Task: estimate the mBEEF result for Ru-site Au (Au_Ru) in YRuP [P-62m] (1 out of 9).
Answer: density of electronic states g(E) within roughly 0.4 eV on either side of the Fermi level 0.340 states/eV per atom

Task: estimate the BEEF-vdW result for Hf-site Zr (Zr_Hf) in HfTi3Nb2N6 [P4/mmm] (1 out of 4).
Answer: density of electronic states g(E) within roughly 0.4 eV on either side of the Fermi level 0.437 states/eV per atom

Task: estimate the r2SCAN result for a neutral Ir-on-Hf antisite (14-fold site) in Hf6IrSb2 [P31m] (27-atom cell).
Answer: density of electronic states g(E) within roughly 0.4 eV on either side of the Fermi level 0.604 states/eV per atom

Task: estimate the r²SCAN+rVV10 result for tetragonal Ta5Si3.
Answer: density of electronic states g(E) within roughly 0.4 eV on either side of the Fermi level 0.336 states/eV per atom

Q: What does vdW-DF2 give for La-site Hf (Hf_La) (14-fold site) in La2Pd3NiGa2 [P3m1] (1 out of 8)?
A: The density of electronic states g(E) within roughly 0.4 eV on either side of the Fermi level is 0.603 states/eV per atom.

Q: What does vdW-DF-C09 give for Y4AsP2Sb [Cmmm]?
A: The density of electronic states g(E) within roughly 0.4 eV on either side of the Fermi level is 0.135 states/eV per atom.

Q: What does r²SCAN+rVV10 give for Co5Ni2Al7 [P-1]?
A: The density of electronic states g(E) within roughly 0.4 eV on either side of the Fermi level is 0.333 states/eV per atom, the spin polarisation of the electronic states near the Fermi level is 35.97 % and the largest single-site spin moment (m_max) is 0.800 Bohr magnetons.

Task: estimate the HSE06+D3(BJ) result for a neutral missing S atom (Va_S) (site 4 of 7) in W3VS7Te [P3m1] (36-atom simulation cell).
Answer: density of electronic states g(E) within roughly 0.4 eV on either side of the Fermi level 0.050 states/eV per atom, spin polarisation of the electronic states near the Fermi level -28.41 %, M_tot per cell 2.997 Bohr magnetons and largest single-site spin moment (m_max) 1.024 Bohr magnetons

Q: What does HSE06 give for MoFe3Ir12 [P4/mmm] (remark: not the ground state)?
A: The density of electronic states g(E) within roughly 0.4 eV on either side of the Fermi level is 0.516 states/eV per atom, the spin polarisation of the electronic states near the Fermi level is 16.13 % and the largest single-site spin moment (m_max) is 3.697 Bohr magnetons.

Q: What does r²SCAN+rVV10 give for Sr2Au3AgGa4 [P-4m2]?
A: The density of electronic states g(E) within roughly 0.4 eV on either side of the Fermi level is 0.430 states/eV per atom.

Q: What does HSE12s give for a neutral missing Cu atom (v_Cu) (next to 6 Cu and 6 Zn) in NiCu7Zn4 [P-1] (24-atom simulation cell)?
A: The density of electronic states g(E) within roughly 0.4 eV on either side of the Fermi level is 0.240 states/eV per atom.

Task: estimate the PBEsol result for Co substituting for Pd in PdAl [P213] (1 in 16).
Answer: density of electronic states g(E) within roughly 0.4 eV on either side of the Fermi level 0.336 states/eV per atom

Task: estimate the r2SCAN result for Al-site Mo (Mo_Al) (next to 6 Al and 6 Co) in Co2Al5 [P6_3/mmc] (1 out of 20).
Answer: density of electronic states g(E) within roughly 0.4 eV on either side of the Fermi level 0.342 states/eV per atom

Q: What does BEEF-vdW give for Ta-site W (W_Ta) (site 1 of 2) in Ta3Nb4 [I4/mmm] (1 out of 15)?
A: The density of electronic states g(E) within roughly 0.4 eV on either side of the Fermi level is 1.394 states/eV per atom.

Q: What does SOGGA give for TiFeIrIn [F-43m]?
A: The density of electronic states g(E) within roughly 0.4 eV on either side of the Fermi level is 0.466 states/eV per atom.

Task: estimate the PBEsol result for neutral Al on the Ni site (Al_Ni) in Ni2Al9 [P2_1/c] (44-atom simulation cell).
Answer: density of electronic states g(E) within roughly 0.4 eV on either side of the Fermi level 0.346 states/eV per atom

Q: What does PBEsol give for Pd-site Au (Au_Pd) in B2 PdIn (1 out of 16)?
A: The density of electronic states g(E) within roughly 0.4 eV on either side of the Fermi level is 0.339 states/eV per atom.

Task: estimate the MVS result for vanadium-site In (In_V) (site 2 of 2) in WV2IrO8 [Imm2] (1 out of 6).
Answer: density of electronic states g(E) within roughly 0.4 eV on either side of the Fermi level 0.272 states/eV per atom, spin polarisation of the electronic states near the Fermi level 94.02 %, M_tot per cell 7.012 Bohr magnetons and largest single-site spin moment (m_max) 1.625 Bohr magnetons

Q: What does HSEsol give for a neutral missing Zn atom (v_Zn) (5-fold site) in La2AgZn3Ga4 [P-4m2] (30-atom simulation cell)?
A: The density of electronic states g(E) within roughly 0.4 eV on either side of the Fermi level is 0.360 states/eV per atom.

Q: What does HSEsol give for Ti-site Li (Li_Ti) in Ti4Co7Ge6 [Im-3m] (1 out of 8)?
A: The density of electronic states g(E) within roughly 0.4 eV on either side of the Fermi level is 0.273 states/eV per atom.

Q: What does SOGGA give for Ba2MgAu3Ge4 [P-4m2]?
A: The density of electronic states g(E) within roughly 0.4 eV on either side of the Fermi level is 0.380 states/eV per atom.

Task: estimate the HSE06 result for Bi-site Mg (Mg_Bi) in PtAgBi2 [P-3m1] (1 out of 18).
Answer: density of electronic states g(E) within roughly 0.4 eV on either side of the Fermi level 0.296 states/eV per atom

Task: estimate the r2SCAN result for a neutral missing Mo atom (v_Mo) (site 1 of 5) in WMo5Ir4Pt2 [Pmm2] (48-atom simulation cell).
Answer: density of electronic states g(E) within roughly 0.4 eV on either side of the Fermi level 0.686 states/eV per atom

Q: What does r2SCAN give for Pt-site Au (Au_Pt) (next to 8 Pt and 4 V) in TiVPt6 [P4/mmm] (1 out of 24)?
A: The density of electronic states g(E) within roughly 0.4 eV on either side of the Fermi level is 0.609 states/eV per atom, the spin polarisation of the electronic states near the Fermi level is 47.70 %, the M_tot per cell is 6.709 Bohr magnetons and the largest single-site spin moment (m_max) is 1.865 Bohr magnetons.

Q: What does LDA give for Ir4In3Sn3 [P2/m]?
A: The density of electronic states g(E) within roughly 0.4 eV on either side of the Fermi level is 0.400 states/eV per atom.

Q: What does HSE06 give for Hf-site Co (Co_Hf) (4-fold site) in Hf3Ge2 [P4/mbm] (1 out of 18)?
A: The density of electronic states g(E) within roughly 0.4 eV on either side of the Fermi level is 0.413 states/eV per atom, the spin polarisation of the electronic states near the Fermi level is -0.46 %, the M_tot per cell is 1.866 Bohr magnetons and the largest single-site spin moment (m_max) is 2.081 Bohr magnetons.

Q: What does HSE06 give for Ba3CaAu [R-3m]?
A: The density of electronic states g(E) within roughly 0.4 eV on either side of the Fermi level is 1.084 states/eV per atom.

Task: estimate the PBEsol result for neutral Fe on the Pd site (Fe_Pd) in Fe2PtPdNi4 [P4/mmm] (32-atom simulation cell).
Answer: density of electronic states g(E) within roughly 0.4 eV on either side of the Fermi level 0.892 states/eV per atom, spin polarisation of the electronic states near the Fermi level -56.04 %, M_tot per cell 39.93 Bohr magnetons and largest single-site spin moment (m_max) 3.011 Bohr magnetons

Task: estimate the r2SCAN result for Y5Ga2Ge2 [Cm].
Answer: density of electronic states g(E) within roughly 0.4 eV on either side of the Fermi level 0.642 states/eV per atom and excess enthalpy over a mechanical mixture of C2/m Y5Ga4 and C2/m Y5Ge4 -22.86 meV atom⁻¹

Q: What does PBEsol give for a neutral missing Rh atom (v_Rh) in PdRh2Se4 [I4_1/amd] (28-atom simulation cell)?
A: The density of electronic states g(E) within roughly 0.4 eV on either side of the Fermi level is 0.564 states/eV per atom.

Q: What does PBEsol give for Ru-site Ag (Ag_Ru) in Nb6RuAu [Pm-3] (1 out of 4)?
A: The density of electronic states g(E) within roughly 0.4 eV on either side of the Fermi level is 0.925 states/eV per atom.

Q: What does r²SCAN+D3(BJ) give for a neutral S vacancy (site 3 of 6) in NbW3S6Te2 [Cm] (24-atom cell) (remark: doubtful: the average over energy may be far from the value at the Fermi level itself, and can even change the other way)?
A: The density of electronic states g(E) within roughly 0.4 eV on either side of the Fermi level is 0.160 states/eV per atom.